First-principles data

compound & space group & system & method & remark & result \\
\hline
amorphous form of InGaZnO$_{4}$ & - & O atom (bonded to 1 In and 2 Ga at 1.86 to 2.16 Å), defect-free, quenched sample 3 & LAK on r2SCAN geometries & such values missed their lab check; a learned potential made the glass & quadrupole coupling C_Q of ¹⁷O 5.10 MHz \\
H/Si(001)-(2×1) with one subsurface P atom under the active site & - & reaction BH3(g) + H* → BH2* + H2(g) (exchange with a surface group; the two bonds swap partners) at a surface Si atom, 2.36 nm² cell & HSE06-D3(BJ)//r2SCAN+rVV10 & not checked against measurements; its electronic state is in doubt & adsorption energy before reaction (negative if bound) -0.96 eV; reaction energy (from the separated reactants to the separated products) -0.18 eV \\
amorphous WO$_{3}$ with 4.1 × 10¹⁴ OH/cm² (model of W native oxide) & - & reaction O-H* + Ru(EtCp)(NC4H4) → O-Ru(EtCp)* + pyrrole (Ru(EtCp)(NC4H4) = (ethylcyclopentadienyl)(pyrrolyl)ruthenium), 1.46 nm² cell & HSE06-D3(BJ)//r2SCAN+rVV10 & r2SCAN+rVV10 missed its lab check on barriers; one patch of a glass that a learned potential made & activation barrier (from the adsorbed state) 0.51 eV; transition-state energy (relative to the separated reactants) -1.09 eV \\
Cu(dmap) adsorbed on Al-terminated θ-CuAl2(001) & - & dmap: 1-dimethylamino-2-propoxide & rev-vdW-DF2 & - & net Bader charge on the adsorbate -1.43 e; work function change on adsorption (one adsorbate per 1.46 nm²) -1.09 eV; highest harmonic wavenumber of the adsorbate 3047 cm-1 \\
the fcc Ir(111) / 1 atomic plane of bcc Ta(110) / fcc Ir(111) junction & - & listed from the bottom up, matched at 6:5:6 surface cells, strained by up to 0.9%, each crystal's close-packed rows turned from the last one's by 19° then 19°, the two leads aligned & RPBE & the same calculation in r2SCAN missed its lab check; an idealized interface & work of adhesion (between the Ta and the upper Ir) 5.14 J/m² \\
a free-standing (0001) film of 4 cation layers cut from wurtzite (P63mc) ZnO & - & bare, faces named by its polarization as cut & HSE06 on r2SCAN+rVV10 geometries & not checked against measurements; the film left that phase as it relaxed, and what it became depends on the search & excess energy per surface area (mean of both faces, relative to the crystal) 1.165 J/m²; energy relative to the bulk wurtzite (P63mc) phase 328.7 meV per cation; vacuum level at the polarization's positive face minus that at its negative face 0.00 eV \\
amorphous SiO2 with 4.1 F per nm² & - & etch step (*O)2SiF2 + Cl(g) → (*O)SiClF2 + *O• (Cl• breaking the Si-O back bond, from the Si side; once the site has reacted with 1 HF), at a site where one Si atom starts bonded to F at 1.56, F at 1.57, O at 1.60, O at 1.60 Å, 1.45 nm² cell & transition-state theory on ωB97M-V//r2SCAN+rVV10 & r2SCAN+rVV10 missed its lab check on barriers; one patch of a glass that a learned potential made; one site of one small amorphous model; semilocal DFT tends to lower or remove radicals' barriers; the surface is metastable, as it has a lower form & log10 of the rate constant of crossing the barrier in s⁻¹ (from the adsorbed state, 25 °C) -11.4; log10 of the rate constant of crossing the barrier in s⁻¹ (from the adsorbed state, 250 °C) -1.4 \\
gas-phase reaction AlMeCl2 + H2O → AlCl2(OH) + CH4 & - & - & r2SCAN-D4//PBE0-D3(BJ) & not checked against measurements & reaction enthalpy at 298 K -126.9 kJ/mol \\
pair of neutral Co and Zn atoms in vacuum & - & lowest electronic state found, spin-unrestricted & scalar-relativistic r2SCAN & spin-contaminated, so the true ground state's may differ & net number of unpaired spins (0.8 Å apart) 1; net number of unpaired spins (0.9 Å apart) 1 \\
adsorbate-free Ru(0001) & - & Cl atom (bonded to Mo) of intact adsorbed MoCl5, coverage 0.99 per nm² & r2SCAN on r2SCAN+rVV10 geometries & a charge-transfer final state, so the main line may lie higher & Bader charge of Cl (with the core hole, counting its charge) 0.02 e; adsorbate's gain of Bader electrons with the core hole (which overstates the charge transfer) 0.88 \\
Li_i (intralayer) in free-standing monolayer 2H-MoTe$_{2}$ & - & - & HSE & the carrier is lower when delocalised; the same atoms are lower as another defect; such values missed their lab check & transition level above valence band (+1/0) -0.17 eV; transition level below conduction band (+1/0) 1.74 eV; transition level relative to the vacuum level (+1/0) -5.39 eV \\
pair of neutral S and Pd atoms in vacuum & - & lowest electronic state found, relative to the separate atoms & scalar-relativistic LDA & not checked against measurements & interaction energy (2 Å apart) -4.063 eV \\
pristine Ir(111) surface & - & reaction NH3 → NH2* + H* (dissociative adsorption), 1.02 nm² cell & rev-vdW-DF2//r2SCAN+rVV10 & not checked against measurements & adsorption energy before reaction (negative if bound) -1.23 eV; reaction energy (from the separated reactants to the product) -0.80 eV \\
pair of neutral Lu and Ir atoms in vacuum & - & lowest electronic state found, relative to the separate atoms & scalar-relativistic CCSD(T) & not checked against measurements; lacks spin-orbit coupling, which matters here & interaction energy (1.1 Å apart) 159.2 eV; interaction energy (1.6 Å apart) 7.868 eV; interaction energy (1.8 Å apart) -1.288 eV; interaction energy (2 Å apart) -4.382 eV \\
8-formula-unit brookite TiO$_{2}$ cell containing 1 Mg in place of Ti and 1 vacant O site & - & lowest arrangement found, stress-free & LDA & the same calculation in r2SCAN+rVV10 missed its lab check; these methods wrongly put other TiO2 phases below rutile; the brookite cell's phonons weren't tested & energy relative to the rutile phase -16.1 meV per formula unit \\
SiI$_{2}$OC(CH$_{3}$)(CHC(CH$_{3}$)(O))* → acac* + SiI$_{2}$* on the Si-terminated (011) surface of MnP-type RhSi (b < a < c) & - & acac: acetylacetonate & r2SCAN+rVV10//rev-vdW-DF2 & not checked against measurements & reaction energy (each species adsorbed separately) 0.52 eV \\
charge-compensated Co-doped HfO$_{2}$, space group Pbcn (No. 60), 6.25% cation-site doping, 3.12% of O sites vacant & - & stress-free, one quasi-random Hf30Co2O62 cell & r2SCAN+rVV10 & - & effective coordination number of Co 4.9; mean bond length of Co 2.038 Å; effective coordination number of Hf 5.7; mean bond length of Hf 2.072 Å; effective coordination number of O 2.9; mean bond length of O 2.072 Å \\
YReB$_{4}$ (yttrium rhenium boride) & Pbam & r2SCAN structure, axes c < a < b & LAK & - & mean Fermi velocity 3.44 ×10⁵ m/s \\
gaseous SiH2(OEt)⁻ & - & singlet, anion of: ethoxodihydridosilicon & ωB97X-D3(BJ) & - & Si-H distance (center to ligand) 1.558 Å; Si-O distance 1.748 Å; H-Si-H angle 92 degrees; H-Si-O angle 98 degrees \\
polar Pca2₁ phase of ZrO$_{2}$ with 3.12 cat.% Al and F on 1.56% of anion sites & - & stress-free, one quasi-random Zr31AlO63F cell, single domain, axis 1 the long one and 3 along the polarization as counted from fluorite & r²SCAN & not checked against measurements & elastic constant C11 327 GPa; elastic constant C22 380 GPa; elastic constant C33 379 GPa; elastic constant C23 127 GPa; elastic constant C13 95 GPa; elastic constant C12 125 GPa \\
dissociation of adsorbed SiFI into adsorbed SiF and an adsorbed I atom on Si-terminated PtSi(011) (axes b < a < c) & - & - & r2SCAN+rVV10//rev-vdW-DF2 & not checked against measurements & reaction energy (each species adsorbed separately) -0.56 eV \\
an As dangling bond (backed by one As, one Ga and one In) near the interface of Al2O3 on As-terminated In0.5Ga0.5As(001) & - & 1.4 Å into the In0.5Ga0.5As from interface 2, the lower As-terminated (001) face of In0.5Ga0.5As against Al2O3, total charge 0, reaction: among the atoms of As• + HF, a step that breaks As-H and forms As-H & HISS & one path at one site in one model; a more direct path may be much lower; the dangling bond's spin starts on another atom; more than one step, with one saddle converged; not checked against measurements & energy of the transition state relative to the neutral dangling bond alone and HF in the gas 0.95 eV \\
(C5H5)Al(N(CH$_{3}$)$_{2}$)(a) → Al(N(CH$_{3}$)$_{2}$)(a) + C5H5(a) over Al/Ir-terminated IrAl(110) & - & - & harmonic transition-state theory on RPBE//rev-vdW-DF2 & - & log10 of the forward rate constant in s⁻¹ (200 °C) 10.7; log10 of the forward rate constant in s⁻¹ (300 °C) 11.2; log10 of the forward rate constant in s⁻¹ (400 °C) 11.6; log10 of the backward rate constant in s⁻¹ (300 °C, per site at unit coverages) 8.4 \\
W & Im-3m & Ni on W's site at the top of the slip by 1/2[11-1] on (112) & r²SCAN & not checked against measurements & segregation energy (on the site nearest the fault plane, negative if bound) -1.172 eV \\